crystal & symmetry & method & ΔE$_{f}$ [eV per atom] \\
\hline
NdCoAsO & #129 & r2SCAN & -1.91 \\
Cu$_{6}$GeSi & #123 & r2SCAN & 0.00 \\
intermetallic MgRhCuGa & #216 & r2SCAN & -0.40 \\
La$_{7}$NBr$_{12}$ & #148 & r2SCAN+rVV10 & -2.01 \\